Task: estimate the r²SCAN+rVV10 result for the reaction In-O + H2O → In-OH + H-O of one molecule with one In-O bond in amorphous InGaZnO4 (at one 2.27 Å bond picked as typical, with the attacked In bonded to 6 O, and the leaving O to 2 Ga, 1 Zn and 1 In at angles of 95°, 96° and 96° to the bond, at the transition state) (remark: a learned potential made the glass; other bonds change too; the attacked bond doesn't fully break; a higher saddle may lie on the way).
Answer: Bader charge on the attacked In atom 1.96 e, Bader charge on the leaving O atom -1.29 e, Bader charge on the O atom of the molecule -1.33 e and Bader charge of the transferred hydrogen 0.62 e